Calculated properties

At the harmonic transition-state theory on optB88-vdW//rev-vdW-DF2 level, the transfer of an acetylacetonate ligand from Ru(acac)(CO)* to the Ru(10-15) surface, leaving Ru(CO)* (acac: acetylacetonate) (remark: the same calculation in rev-vdW-DF2 missed its lab check on barriers; the barrier may be too low, as DFT didn't follow the whole path) shows a log10(kf/s⁻¹) at 200 °C of 7.4, a log10(kf/s⁻¹) at 300 °C of 8.3, a log10(kf/s⁻¹) at 400 °C of 8.9 and a log10 kb (s⁻¹ per site, unit coverages) at 300 °C of 7.2. According to harmonic transition-state theory on rev-vdW-DF2, the surface reaction SiI2CH3_ads → CH3_ads + SiI2_ads over Mo(110) (remark: this method missed its lab check on barriers; a reactant or product has no intact minimum; further bonds break past the saddle) has a log10(kf/s⁻¹) at 200 °C of 2.9, a log10(kf/s⁻¹) at 300 °C of 4.6 and a log10(kf/s⁻¹) at 400 °C of 5.7. At the harmonic transition-state theory on RPBE//rev-vdW-DF2 level, cyclo[CH(O)CHCH2CHCHCH](ads) + O(ads) → cyclo[CCH(O)CHCHCHCH2](ads) + OH(ads) on Rh(211) shows a log10(kf/s⁻¹) at 200 °C, per site at unit coverages of 1.2, a log10(kf/s⁻¹) at 300 °C, per site at unit coverages of 3.3, a log10(kf/s⁻¹) at 400 °C, per site at unit coverages of 4.8 and a log10 kb (s⁻¹ per site, unit coverages) at 300 °C of 4.4.